Computed values

Crystal	Symmetry	Case	Theory	Remark	Result
orthorhombic InMnTiS$_{3}$	Cmcm	neutral sulfur antisite on the titanium site (S$_{Ti}$), 36-atom cell	PBEsol	not the ground state	density of electronic states g(E) within roughly 0.4 eV on either side of the Fermi level 0.572 states/eV per atom; spin polarization around the Fermi energy -26.21 %; M$_{tot}$ per cell 15.77 μ_B; maximum atom-resolved spin moment 2.647 μ_B
ZrTi4Mn	C2/m	-	r²SCAN	-	shortest interatomic distance 2.416 angstrom
monoclinic Sr$_{2}$MgPt$_{2}$Sn$_{3}$	Cm	-	vdW-DF3-opt1	-	computed E$_{g}$ 0.00 eV
triclinic InGa$_{3}$Al$_{3}$Sb$_{7}$	P1	neutral antimony-site vacancy (V$_{Sb}$) (site 4 of 7), 28-atom cell, from the pure elements	AM05	doubtful: it includes the strain energy of another functional's geometry	defect formation energy 2.77 eV
monoclinic Y$_{2}$ZnSn	P2$_{1}$/m	(0 0 1)-oriented surface, 7.9 Å film	SOGGA	-	E$_{vac}$ − E$_{F}$ 2.70 eV
HfCu2Si2	I4/mmm	Pb substituting for Si, 1 in 10	LDA	-	density of electronic states g(E) within roughly 0.4 eV on either side of the Fermi level 0.301 states/eV per atom
hexagonal BaMoO$_{3}$	P6$_{3}$/mmc	-	BEEF-vdW	-	density of electronic states g(E) within roughly 0.4 eV on either side of the Fermi level 0.382 states/eV per atom
orthorhombic Ca$_{3}$Ga$_{2}$Ge$_{2}$	Immm	(1 0 0)-oriented surface, 10.1 Å film	HSEsol	doubtful: it includes the strain energy of another functional's geometry	E$_{surf}$ 1.18 J m-2
tetragonal Ta$_{5}$Nb$_{4}$Ru	P4/mmm	(1 0 1)-oriented surface, 9.5 Å film	MS0	-	E$_{vac}$ − E$_{F}$ 3.50 eV
tetragonal TaVGe	P4/nmm	(1 0 0)-oriented surface, 7.1 Å film	r²SCAN	-	mean nearest-neighbour distance 2.557 angstrom; separation of the film's two opposite outermost atomic planes 5.893 angstrom; shortest interatomic distance 2.468 angstrom
tetragonal CaLaY$_{2}$Ru	P4/mmm	neutral calcium-site vacancy (V$_{Ca}$), 30-atom cell, from the pure elements	HSE06	doubtful: it includes the strain energy of another functional's geometry	defect formation energy 1.10 eV
CdI2-type NiO$_{2}$	-	hafnium dopant on a nickel site (Hf$_{Ni}$), 1 in 9	HSE06+D3(BJ)	-	computed maximum bandgap in the neighbourhood of the Fermi energy 2.449 eV; computed HOMO-LUMO energy gap ΔE$_{HL}$ 2.449 eV
tetragonal MgCu$_{2}$SnTe$_{4}$	P-42m	-	rMS-RPBEl	-	E$_{f}$ -0.30 eV/atom
orthorhombic In$_{3}$Ga$_{2}$Al$_{3}$As$_{8}$	P222	cadmium dopant on an indium site (Cd$_{In}$) (site 2 of 3), 1 in 6	LDA	doubtful	M$_{tot}$ per cell 0.000 μ_B; maximum atom-resolved spin moment 0.000 μ_B
trigonal Ti$_{3}$IrCo$_{2}$	P-3m1	(10-10)-oriented surface, 7.3 Å film	vdW-DF-cx	doubtful: it includes the strain energy of another functional's geometry	E$_{surf}$ 2.60 J m-2
trigonal AuSnBi	P3m1	(11-20)-oriented surface, 10.5 Å film	PBEsol	-	mean nearest-neighbour distance 2.821 angstrom; separation of the film's two opposite outermost atomic planes 8.891 angstrom; shortest interatomic distance 2.748 angstrom